First-principles data

| compound | case | functional | remark | result |
|---|---|---|---|---|
| HfO2/SiO2 on Si0.75Ge0.25(001) strained to Si | added Al atom (bonded to 1 O at 1.69 Å and 2 Ge at 2.36 to 2.38 Å; 0.7 Å into the Si0.75Ge0.25 from the Si0.75Ge0.25/SiO2 interface at the channel's lower face) at a Si dangling bond (backed by two Ge and one O) with Al in place of the Si (charge 0; 0.7 Å into the Si0.75Ge0.25 from the Si0.75Ge0.25/SiO2 interface at the channel's lower face) in a stack | PBEsol ΔSCF on HSE06 geometries | atoms' shifts narrowly missed their lab check; one small model of the interface; the alloy is an ordered stand-in | Al 2p core-level energy below the Si0.75Ge0.25 valence band maximum, with one-point calibration to experiment 73.75 eV |
| m-phase HfO2(001) contacted on both sides by TaN(001) | added Al atom (bonded to 3 O at 1.79 to 1.87 Å; 3.2 Å into the monoclinic HfO2(001) from the electrode's outer plane) at Al on Hf's site (3.2 Å into the monoclinic HfO2(001) from the electrode's outer plane) in a stack | PBEsol ΔSCF on r2SCAN geometries | atoms' shifts narrowly missed their lab check; one small model of the interface; the stack has a lower, rebuilt form; includes a wider rearrangement of the stack; atoms move off their sites; the oxide's binding energies are probably too high | Al 2p CEBE (zero at E_F, scale calibrated to one measured line) 74.66 eV |